{"compound": "a shorted capacitor of wurtzite Al0.67Sc0.33N (0001) between Pt(111) electrodes", "system": "8 cation planes thick, ordered alloy with zigzag chains of the rarer cation, fcc Pt strained to fit the film, abrupt single-domain model, with Si in place of all the outermost cations at its top interface", "method": "r2SCAN+rVV10", "remark": "not checked against measurements; an electrode reconstructed; such voltages were far off in lab checks, mostly with the wrong sign", "built-in voltage (top electron barrier minus bottom, at zero displacement field) [V]": 0.18}
{"compound": "polar Pca2_1 Hf0.5Zr0.5O2(001) slab between the (110) faces of two tungsten electrodes shorted together", "system": "8-cation-layer ordered-alloy film, bcc-W electrodes strained to the film lattice, monodomain, sharp interfaces, P relative to cubic fluorite, top interface with 1/2 extra F per terminal cation", "method": "r2SCAN+rVV10", "remark": "not checked against measurements; such voltages were far off in lab checks, mostly with the wrong sign", "built-in voltage (top electron barrier minus bottom, at zero displacement field) [V]": -0.08}
{"compound": "wurtzite-phase Al0.67Sc0.33N(0001) layer between two aluminum (111) contacts held at the same potential", "system": "8 cation planes thick, ordered alloy with zigzag chains of the rarer cation, fcc Al strained to fit the film, abrupt single-domain model, with 1/3 N removed and 1/3 O added for each outermost cation at its top interface", "method": "TASK on r2SCAN+rVV10 geometries", "remark": "not checked against measurements; an electrode reconstructed; such voltages were far off in lab checks, mostly with the wrong sign", "built-in voltage (top electron barrier minus bottom, at zero displacement field) [V]": -0.42}
{"compound": "a shorted capacitor of polar (Pca21) Hf0.5Zr0.5O2 (111) between Ru(0001) electrodes", "system": "6 cation planes thick, ordered alloy, hcp Ru strained to fit the film, abrupt single-domain model, polarization counted from cubic fluorite, with Si in place of all the outermost cations at its top interface", "method": "RPBE on r2SCAN+rVV10 geometries", "remark": "not checked against measurements; such voltages were far off in lab checks, mostly with the wrong sign", "built-in voltage (top electron barrier minus bottom, at zero displacement field) [V]": 0.07}